Simulation summary

r²SCAN on HSE06 geometries run on bixbyite Y2O3, N_O–F_O complex, q = +1, S = 1/2, approximately C1 symmetry finished: total spin population on the F atoms = 0.00 electrons, total spin population on the N atoms = 0.84 electrons, total spin population on the O atoms = 0.13 electrons, total spin population on the Y atoms = 0.02 electrons
DD-PBE0 on HSE06 geometries run on hexagonal La2O3, Vac_O–F_O complex, charge -1, spin 1, on the O site with 6 La at a mean 2.73 Å and the O site with 4 La at a mean 2.39 Å, about Cs symmetry finished: total spin population on the F atoms = 0.04 electrons, total spin population on the La atoms = 1.29 electrons, total spin population on the O atoms = 0.67 electrons
DD-PBE0 on HSE06 geometries run on zircon (ZrSiO4), H_i–F_O complex, q = -1, S = 1/2, approximately C1 symmetry finished: total spin population on the F atoms = 0.02 electrons, total spin population on the H atoms = 0.05 electrons, total spin population on the O atoms = 0.17 electrons, total spin population on the Si atoms = 0.03 electrons, total spin population on the Zr atoms = 0.73 electrons
DD-PBE0 on HSE06 geometries run on beta-Ga2O3 in C2/m, Li_Ga–F_O complex, charge: 0 e, spin: 1/2, sites: Ga (CN = 4, mean d(Ga–O) = 1.84 Å) and O (CN = 3, mean d(O–Ga) = 1.91 Å), approx. symmetry: C1 finished: total spin population on the F atoms = 0.00 electrons, total spin population on the Ga atoms = -0.02 electrons, total spin population on the Li atoms = 0.00 electrons, total spin population on the O atoms = 1.02 electrons
DD-PBE0 on HSE06 geometries run on α-quartz GeO2 in P3121, F on O's site next to Y on Ge's site, charge +1, spin 1/2, about C1 symmetry finished: total spin population on the F atoms = 0.00 electrons, total spin population on the Ge atoms = -0.01 electrons, total spin population on the O atoms = 1.01 electrons, total spin population on the Y atoms = -0.01 electrons
PBEsol on HSE06 geometries run on monoclinic ZrO2, F_i–N_O complex, charge state -1, total spin 1/2, O site with CN = 3 (avg. O–Zr 2.09 Å), point group ≈ C1 (remark: this charge is never the stable one) finished: total spin population on the F atoms = 0.10 electrons, total spin population on the N atoms = 0.72 electrons, total spin population on the O atoms = 0.17 electrons, total spin population on the Zr atoms = 0.02 electrons
DD-PBE0 on HSE06 geometries run on HfZrO4 in Pc, Si_Hf–F_O complex, ferroelectric orthorhombic phase with alternating (001) planes of Hf and Zr, q = 0, S = 1/2, at the O site neighboring 2 Hf and 1 Zr at 2.11 Å on average, near-C1 symmetry (remark: this charge is never the stable one) finished: total spin population on the F atoms = 0.04 electrons, total spin population on the Hf atoms = 0.02 electrons, total spin population on the O atoms = 0.31 electrons, total spin population on the Si atoms = 0.59 electrons, total spin population on the Zr atoms = 0.04 electrons
PBEsol on HSE06 geometries run on GaN, In_Ga–F_N complex, +1 charge state, S = 1/2, symmetry close to Cs (remark: this charge is never the stable one) finished: total spin population on the F atoms = 0.13 electrons, total spin population on the Ga atoms = 0.18 electrons, total spin population on the In atoms = 0.27 electrons, total spin population on the N atoms = 0.42 electrons